DFT results

GaNbO<sub>4</sub> (001) in P2/c, #13, t<sub>film</sub> = 12.4 Å by HISS+SOC (remark: doubtful: it includes the strain energy of another functional's geometry) → surface energy 1.5 J/m²